Calculated properties

formula; system; functional; remark; molecular adsorption energy (negative if bound) [eV]
methylated amorphous SiO2 (a model of SiOCH), with 2.8 Si-CH3 and 1.4 OH per nm²; p-toluidine adsorbed, 1.45 nm² cell; r2SCAN+rVV10; "not checked against measurements; one patch of a glass that a learned potential made; the slab may have a lower form"; -1.03
clean W(110) surface; "Mo(C6H6)2 adsorbed on a full inhibitor layer of bis(dimethylamino)dimethylsilane (bound by SiMe2(NMe2)2 → SiC4H12N* + C2H6N*; 1.3 per nm²), less one molecule per cell,, simulation cell cross-section 1.48 nm²"; rev-vdW-DF2//r2SCAN+rVV10; "not checked against measurements; a structure isn't fully relaxed"; -3.49
clean Cu(111) surface; acetone adsorbed, simulation cell cross-section 0.88 nm²; rev-vdW-DF2//r2SCAN+rVV10; this method missed its lab check on desorption; -0.42
amorphous Al2O3 film surface with an areal OH density of 7.2/nm²; "Mo(CO)6 adsorbed on a full inhibitor layer of trichloro(propyl)silane (bound by Si(nPr)Cl3 + H* → SiC3H7Cl2* + HCl; 2.7 per nm²), simulation cell cross-section 1.11 nm²"; HSE06-D3(BJ)//r2SCAN+rVV10; "not checked against measurements; one patch of a glass that a learned potential made; the slab has a lower form"; -0.78
amorphous MoO3, OH coverage 4.1 nm⁻² (native MoOx model); tetraisopropoxohafnium adsorbed, simulation cell cross-section 1.46 nm²; optB88-vdW//r2SCAN+rVV10; "not checked against measurements; includes a rearrangement of the surface; one patch of a glass that a learned potential made"; -2.23
amorphous Si3N4 film surface with NH2 and NH site densities of 4.3 and 4.3 nm⁻², respectively; "MoCl5 adsorbed on a full inhibitor layer of benzenethiol (bound by PhSH + NH2* → C6H5S* + NH3; 3.4 per nm²), simulation cell cross-section 1.16 nm²"; optB88-vdW//r2SCAN+rVV10; "not checked against measurements; one patch of a glass that a learned potential made; the slab has a lower form"; -0.75
clean Ru(0001) surface; "HfCl4 adsorbed on a full inhibitor layer of hexanethiol (bound by HexSH → C6H13S* + ½ H2; 5.7 per nm²), less one molecule per cell,, simulation cell cross-section 1.57 nm²"; rev-vdW-DF2//r2SCAN+rVV10; not checked against measurements; -0.45
amorphous HfO2 film surface with an areal OH density of 6.7/nm²; "tricarbonyl(trimethylenemethane)ruthenium adsorbed on a full inhibitor layer of ethanol (bound by EtOH + OH* → C2H5O* + H2O; 5.9 per nm²), less one molecule per cell,, simulation cell cross-section 1.19 nm²"; r2SCAN+rVV10; "not checked against measurements; one patch of a glass that a learned potential made"; -0.67
bare TiN(100); "RuO4 adsorbed on a full inhibitor layer of pivalic acid (bound by tBuCOOH → C5H9O2* + ½ H2; 3.9 per nm²), 1.78 nm² cell"; optB88-vdW//r2SCAN+rVV10; "not checked against measurements; its electronic state is in doubt; the adsorbed precursor is ionized, so this holds only at about one per cell; the reference layer relaxed to a lower form"; -1.06